DFT-PBEsol predicts that orthorhombic CaAu₅GaGe (space group Imm2) (remark: doubtful: the cell and its end members may not have kept one structure) has a formation energy referenced to the Immm phases of CaAu₅Ga₂ and CaAu₅Ge₂ of 0.265 meV atom⁻¹.